PBEsol+DMFT gives NaCu₂VS₄ (sodium copper vanadium sulfide) in P4̄2m (under uniaxial strain of +2.4% in the [110] direction) a largest lasting magnetic moment of any d shell in the paramagnetic regime of 0.063 μB and a maximum short-time (τ = 0) d-shell moment of 1.700 μB.
PBEsol+DMFT gives the Co-Pd-Pt compound Co₄Pd₃Pt₂ in C2/m a largest lasting magnetic moment of any d shell in the paramagnetic regime of 1.569 μB, a maximum short-time (τ = 0) d-shell moment of 1.885 μB and a quasiparticle mass renormalization of 3.707.
PBEsol+DMFT gives BiSn₄In₂Ni₆Sb in P1 a largest lasting magnetic moment of any d shell in the paramagnetic regime of 0.047 μB, a maximum short-time (τ = 0) d-shell moment of 0.964 μB and a quasiparticle mass renormalization of 1.183.
PBEsol+DMFT predicts that Co2PtNi2Al5 in P4/mmm has a largest lasting magnetic moment of any d shell in the paramagnetic regime of 0.151 μB, a maximum short-time (τ = 0) d-shell moment of 1.326 μB and a quasiparticle mass renormalization of 1.226.
PBEsol+DMFT predicts that HfMo₃V₂N₆ (hafnium molybdenum vanadium nitride) in P3m1 has a largest lasting magnetic moment of any d shell in the paramagnetic regime of 0.422 μB, a maximum short-time (τ = 0) d-shell moment of 1.779 μB and a quasiparticle mass renormalization of 1.357.
PBEsol+DMFT gives HfVW₂O₁₀ (hafnium vanadium tungsten oxide) in Cm a largest lasting magnetic moment of any d shell in the paramagnetic regime of 0.948 μB, a maximum short-time (τ = 0) d-shell moment of 1.632 μB and a quasiparticle mass renormalization of 2.404.
PBEsol+DMFT gives Cr2TiTe2Se2 in Cm (-1% uniaxial strain along [100]) a largest lasting magnetic moment of any d shell in the paramagnetic regime of 3.674 μB and a maximum short-time (τ = 0) d-shell moment of 3.853 μB.
PBEsol+DMFT predicts that La₂Co₂Ge (lanthanum cobalt germanide) in R3̄m has a largest lasting magnetic moment of any d shell in the paramagnetic regime of 0.141 μB, a maximum short-time (τ = 0) d-shell moment of 1.407 μB and a quasiparticle mass renormalization of 1.161.